ZnMn2O8 (P-3, #147) / r²SCAN+rVV10 / hole effective mass mh* in the (001) plane: 2.6 m_0 / hole eff. mass (c direction): 31 m_0
PrErS3 (P21/m, #11) / r2SCAN / effective hole mass along a direction tilted 15° from the normal to the b–c plane: 0.43 m_0 / b-axis hole effective mass: 1.3 m_0 / hole effective mass mh* at 15° from [001]: 1.6 m_0